Simulation summary

Within r²SCAN+rVV10 shifted to the HSE06 gap, Tl₂SiSe₃ in P1̄ is found to have a calculated excess of the optical onset over the energy gap of 0.36 eV, a direct absorption onset at α = 10 μm⁻¹ of 2.72 eV, an α_dir(589 nm) of 0.00 per μm and an ideal solar cell efficiency for a 0.5 μm thick absorber with direct absorption only of 13.0 %.
Within r²SCAN+rVV10, Mg3(TeO3)2Cl2 in C2/m (remark: elastically unstable) is found to have a second-order elastic constant C46 of 0.0 GPa.